PtSi(001) (Pnma, No. 62), outer planes as cut: Si/Si/Pt/Pt at depths of 0.0/1.0/1.7/2.3 Å, axes: 5.7 × 3.6 × 6.0 Å by r2SCAN+rVV10//rev-vdW-DF2 (remark: not checked against measurements) -> surface energy per unit area (at mid-range chemical potentials) 2.26 J/m²
HfCl4 on a fluorinated monoclinic ZrO2(001) slab with 7.5 F in bridging sites per nm², molecular adsorption, coverage 0.93 nm⁻² by r2SCAN+rVV10 (remark: not checked against measurements) -> E_slab+ads − E_slab − E_ads,free -2.41 eV